Computed values

r2SCAN+rVV10 run on cubic perovskite KBiO3 (Pm-3m) finished: formation energy from the elements = -1.29 eV per atom
a search for surface states (r2SCAN) run on Sr2Sb2O7 (Imma), face: (1 1 0), atoms: as cut finished: calculated surface band gap = 0.00 eV
r2SCAN meta-GGA run on V15SbP64 (C2) finished: formation energy from the elements = -0.39 eV per atom
r2SCAN+rVV10 run on In4PbBi3 (I4/mcm) finished: magnetic moment per atom = 0.00 μB/atom
r2SCANh run on Ag16Ga7Al8SbS32 (P1), spin-paired calculation finished: calculated bandgap = 2.18 eV
r2SCAN meta-GGA run on Ti2SiC MAX phase, beryllium in an interstitial position (Be_i) (remark: sensitive to the k-mesh) finished: binding energy for single-Be insertion = -0.34 eV
r2SCAN meta-GGA run on Fe-Ir compound FeIr4 (I4/m) finished: D_calc = 19.76 g/cc, ΔE vs. competing phases = 19 meV atom⁻¹, cohesive energy per atom = 6.71 eV per atom, density of states at the Fermi energy = 0.74 per eV per atom
r2SCAN+rVV10 run on Li2Cd3Cl8 (lithium cadmium chloride) (C2/m) finished: G-modulus = 11 GPa, E = 29 GPa